## Y2Os (space group Pnma)
r2SCAN meta-GGA results
magnetization M: 0.00 μ_B/atom

## monoclinic zinc iodate (space group P21, #4)
HSE06 hybrid DFT results
magnetization M: 0.00 μ_B/atom

## Sc2Ni3Ge4 (space group Cmce)
r2SCAN meta-GGA results
magnetization M: 0.00 μ_B/atom

## tetragonal BeCu2SiTe4 (space group I-42m, #121)
HSE06+D3 results
magnetization M: 0.00 μ_B/atom

## orthorhombic Ti2CeO5 (space group Pmmn, #59)
HSE06 hybrid DFT results
magnetization M: 0.00 μ_B/atom

## orthorhombic CoSc4Ge8 (space group Pmm2, #25)
DFT (PBEsol) results
magnetization M: 0.00 μ_B/atom

## trigonal Ta32SnBa7O88 (space group P312, #149)
r2SCAN meta-GGA results
magnetization M: 0.00 μ_B/atom

## tetragonal GaCo2Hf2 (space group P4/mbm, #127)
r2SCAN meta-GGA results
magnetization M: 0.00 μ_B/atom

## orthorhombic GaMg2AsN4 (space group Pmn21, #31)
r2SCAN meta-GGA results
magnetization M: 0.00 μ_B/atom

## monoclinic Bi3LaS6 (space group P21/m, #11)
r2SCAN meta-GGA results
magnetization M: 0.00 μ_B/atom

## orthorhombic AlNi4Dy (space group Cmmm, #65)
r2SCAN meta-GGA results
remark: 4f moments left out
magnetization M: 0.00 μ_B/atom
measured: AlNi4Dy (CaCu5 type, P6/mmm): saturation moment per atom = 1.15 μB (polycrystal, 4 K, spontaneous, extrapolated to zero field, magnetisation)

## SrLaCuS3 (space group Cmcm)
r2SCAN meta-GGA results
magnetization M: 0.00 μ_B/atom

## tetragonal La4Sb2O (space group I4/mmm, #139)
r2SCAN+rVV10 results
magnetization M: 0.00 μ_B/atom

## orthorhombic ZnK2O2 (space group Ibam, #72)
r2SCAN+rVV10 results
magnetization M: 0.00 μ_B/atom

## monoclinic Y2SrF8 (space group C2/m, #12)
r2SCAN meta-GGA results
magnetization M: 0.00 μ_B/atom

## high-temperature hexagonal barium aluminum oxide
r2SCAN+rVV10 results
magnetization M: 0.00 μ_B/atom

## orthorhombic Mg7Ca24SrO32 (space group Fmmm, #69)
r2SCAN0 results
magnetization M: 0.00 μ_B/atom

## PbGeS2 (space group Pmn21)
r2SCAN+rVV10 results
magnetization M: 0.00 μ_B/atom

## rhombohedral BiAlB2O6 (space group R-3, #148)
HSE06 hybrid DFT results
magnetization M: 0.00 μ_B/atom

## tetragonal AgRh4Sc5 (space group P4/mmm, #123)
r2SCAN meta-GGA results
magnetization M: 0.00 μ_B/atom

## tetragonal CdHf (space group P4/nmm, #129)
r2SCAN meta-GGA results
magnetization M: 0.00 μ_B/atom

## tetragonal Al2ZrGe (space group P4/mmm, #123)
r2SCAN meta-GGA results
magnetization M: 0.00 μ_B/atom

## SrMg9Ag2 (space group I41/amd)
r2SCAN meta-GGA results
magnetization M: 0.00 μ_B/atom

## triclinic RuBiO5 (space group P1, #1)
r2SCAN+rVV10 results
magnetization M: 0.00 μ_B/atom

## monoclinic Bi5InHg2 (space group Cm, #8)
r2SCAN+rVV10 results
magnetization M: 0.00 μ_B/atom

## cubic CdLu2S4 (space group Fd-3m, #227)
r2SCAN+rVV10 results
magnetization M: 0.00 μ_B/atom

## tetragonal Lu4SiS3 (space group I4/mmm, #139)
DFT (PBEsol) results
magnetization M: 0.00 μ_B/atom

## orthorhombic Au3Pd4Ca (space group Pmma, #51)
r2SCAN meta-GGA results
magnetization M: 0.00 μ_B/atom

## Cu54Au11 (space group P-6)
r2SCAN meta-GGA results
magnetization M: 0.00 μ_B/atom

## hexagonal Cu4ScLa (space group P6/mmm, #191)
r2SCAN+rVV10 results
magnetization M: 0.00 μ_B/atom

## monoclinic PdTa18Ge11 (space group C2, #5)
r2SCAN meta-GGA results
magnetization M: 0.00 μ_B/atom

## GaCsS2-mC16
r2SCAN meta-GGA results
magnetization M: 0.00 μ_B/atom